DFT results

LDA+U predicts that cubic vanadium dioxide (VO2) [Fm-3m] (remark: doubtful: it includes the strain energy of another functional's geometry) has a relative energy vs. the I4/m polymorph of 162.1 meV per atom.
SevenNet-l3i5+D3(BJ) (machine-learned potential) gives Li6NBr3 [Fm-3m] a relative energy vs. the I4/m polymorph of 32.90 meV per atom.
SCAN gives cubic PZO (remark: doubtful: it includes the strain energy of another functional's geometry) a relative energy vs. the I4/m polymorph of -4.59 meV per atom.